We ran r²SCAN+rVV10 and r²SCAN on BiAsN (space group Cm) and found that its centre wavenumber of the strongest Raman band is 214 cm^-1, its percentage contribution of the strongest mode to the total integrated Raman intensity is 35, its Raman scattering efficiency S of the strongest mode is 14000 ×10⁻⁹ per cm per sr, its Raman efficiency summed over all modes is 40000 ×10⁻⁹ per cm per sr and its average electronic dielectric constant is 10.05.
When C6H3KN2O4 (space group Cc) is calculated with r²SCAN+rVV10 and r²SCAN, the centre wavenumber of the strongest Raman band is 1433 cm^-1, the percentage contribution of the strongest mode to the total integrated Raman intensity is 19, the Raman scattering efficiency S of the strongest mode is 120 ×10⁻⁹ per cm per sr, the Raman efficiency summed over all modes is 630 ×10⁻⁹ per cm per sr and the average electronic dielectric constant is 2.65.
We ran r²SCAN on cubic La2O3 and found that its centre wavenumber of the strongest Raman band is 299 cm^-1, its percentage contribution of the strongest mode to the total integrated Raman intensity is 51, its Raman scattering efficiency S of the strongest mode is 300 ×10⁻⁹ per cm per sr, its Raman efficiency summed over all modes is 600 ×10⁻⁹ per cm per sr and its average electronic dielectric constant is 3.99. When La2O3 (P-3m1) is measured, the electronic permittivity is 4 (refractive index squared).
We ran r²SCAN on Zn2BO4H (space group P21) and found that its centre wavenumber of the strongest Raman band is 3482 cm^-1, its percentage contribution of the strongest mode to the total integrated Raman intensity is 27, its Raman scattering efficiency S of the strongest mode is 43 ×10⁻⁹ per cm per sr, its Raman efficiency summed over all modes is 160 ×10⁻⁹ per cm per sr and its average electronic dielectric constant is 2.72.